CH2CHCH2 adsorbed on Si-terminated CoSi2(111) precovered with 16.1 Si per nm², 1.12 nm² cell
functional: rev-vdW-DF2
shortest C–Si bond length between adsorbate and surface: 1.94 Å
internal C-H bond length of the adsorbate: 1.10 Å
d(C–C) in the adsorbate: 1.55 Å

CH3C(CH3)NCH adsorbed on the Ni/Si termination of NiSi(111)
functional: rev-vdW-DF2
shortest C–Si bond length between adsorbate and surface: 1.95 Å
shortest N–Si bond length between adsorbate and surface: 1.93 Å
longest C-N bond length in the adsorbate: 1.46 Å
longest C–C bond in the adsorbed species: 1.50 Å

CH2CH adsorbed on Si/Ti-terminated C54-TiSi2(131) (axes a < b < c)
functional: rev-vdW-DF2
shortest C–Si bond length between adsorbate and surface: 1.87 Å
shortest C–Ti bond length between adsorbate and surface: 2.21 Å
shortest H–Ti bond length between adsorbate and surface: 2.00 Å
longest C-H bond length in the adsorbate: 1.13 Å
d(C–C) in the adsorbate: 1.43 Å